Calculated properties

Q: What does TASK give for near-interfacial V_O defect with one S atom added, a-HfO2 on a-In3GaZn2O8 (d_int = 0.1 Å (in a-HfO2, from interface #1)) (remark: one site in one model; shallow levels aren't counted; the defect moves or rebonds away from this site; includes a wider rearrangement of the stack; a more oxidized form may be more stable; its depth differs with its charge)?
A: The preferred charge state for a Fermi level at the valence band top of amorphous In3GaZn2O8 is 6 e.

Q: What does r2SCAN give for Al on In's site near the interface of amorphous Al2O3 on amorphous In3GaZn2O8 (0.1 Å into the amorphous Al2O3 from interface 1, at a site bonded to 5 O) (remark: one site in one model; shallow levels aren't counted)?
A: The preferred charge state for a Fermi level at the valence band top of amorphous In3GaZn2O8 is 2 e and the thermodynamically stable charge state for EF at the a-In3GaZn2O8 CBM is 0.00 e.